PBEsol gives Ti3VC2P2 [P3m1] a ΔE_f of -1.04 eV atom⁻¹.
HSE06 gives a (100) slab of Ba2UCuO6 [I4/m] (d_slab = 5.7 Å) a total magnetic moment per atom of 0.10 μB per atom.
r2SCAN gives Mg2LaSnGe [I4mm] a K_0 of 58 GPa.
HSE06 predicts that a neutral vacant thallium site in cubic perovskite thallium manganese chloride (30-site supercell) (remark: doubtful) has a net spin magnetisation per cell of 0.000 Bohr magnetons and a largest local magnetic moment (spin contribution) of 4.541 Bohr magnetons.
r2SCAN gives a (001) slab of Fe2Ir [Cmcm] (d_slab = 8.0 Å) (remark: not the ground state; doubtful: it includes the strain energy of another functional's geometry) a surface energy γ of 1.30 J/m2.
r2SCAN gives CrRu5Al4 [P4/mmm] a volume of 13.2 Å3/atom.
HSE06 gives Sc4Au3Sn [R-3m] (remark: doubtful: it includes the strain energy of another functional's geometry) a ΔE_f of -0.80 eV atom⁻¹.
rev-vdW-DF2 gives palladium-site arsenic (4-fold site) in palladium silicide [P31m] (substituted fraction x = 1/18) a density of states within about 0.4 eV of the Fermi energy of 0.233 states/eV per atom.
HSE06 gives TiTaWAl [P4mm] (remark: doubtful: it includes the strain energy of another functional's geometry) a ΔE_f of -0.26 eV atom⁻¹.
PET-MAD-S 1.6 (machine-learned potential) gives Ag substituting for Hg in YHg3 [P63/mmc] (1 in 18) a substitutional energy of 0.16 eV.
PBEsol gives a neutral vacant tantalum site in TiTaAl2 [P4/mmm] (32-site supercell) a density of states within about 0.4 eV of the Fermi energy of 0.643 states/eV per atom.
r2SCAN+SOC predicts that Hg2Zn4S5Se [P3m1] has a calculated largest gap near E_F of 1.033 eV and a calculated gap between the highest occupied and lowest unoccupied levels of 1.033 eV.
LDA gives MgAgInSe3 [Cm] a volume of 26.5 Å3/atom.
MACE-MPA-0 (machine-learned potential) gives Fe3Pt [I4/mmm] (remark: doubtful: it relaxed to a cell whose proportions differ from the given one's by over 8%) a softest optical mode frequency at q = 0 (negative if unstable) of 88.08 cm-1.
PBEsol predicts that tungsten-site molybdenum in Sc2W2C3 [P-1] (substituted fraction x = 1/10) has a density of states within about 0.4 eV of the Fermi energy of 0.345 states/eV per atom.
PBEsol gives VW3 [Fm-3m] a density of states within about 0.4 eV of the Fermi energy of 0.451 states/eV per atom.
LDA predicts that Tl substituting for In (next to 10 In and 2 Y) in YIn7 [Fm-3m] (1 in 28) (remark: doubtful: it includes the strain energy of another functional's geometry) has a substitutional energy of 0.15 eV.
LDA (VWN) gives a thin (001)-oriented layer of Ta4Mo (parent-cubic {100} orientation, thickness of about 8 Å, with replacement of the outermost tantalum by zirconium) (remark: doubtful: a missing or small moment may come from starting with too little spin, or none) a total magnetic moment per atom of 0.00 μB per atom.
PBEsol predicts that a neutral Se-on-Sb antisite in beta-KP2SbSe6 [P21] (40-atom cell) has a net spin magnetisation per cell of 1 Bohr magnetons and a largest local magnetic moment (spin contribution) of 0.224 Bohr magnetons.
PBEsol gives Sr2ZnPAs [Cmc2_1] a volume of 25.3 Å3/atom.
HSEsol predicts that a thin (110)-oriented layer of MgNbCo2 (t ≈ 11 Å, outermost Mg atoms replaced with Ag) has a calculated band gap E_g of 0.00 eV.
r2SCAN+D3(BJ) gives sulfur-site bismuth in orthorhombic silicon disulfide (substituted fraction x = 1/32) a net spin magnetisation per cell of 1 Bohr magnetons and a largest local magnetic moment (spin contribution) of 0.324 Bohr magnetons.
PBEsol gives molybdenum-site chromium (site 1 of 2) in TaW4Mo3 [Pmmm] (substituted fraction x = 1/12) a density of states within about 0.4 eV of the Fermi energy of 0.469 states/eV per atom.
r2SCAN gives Mg7InCu2Ga2 [I212121] (far pair) a density of states within about 0.4 eV of the Fermi energy of 0.348 states/eV per atom.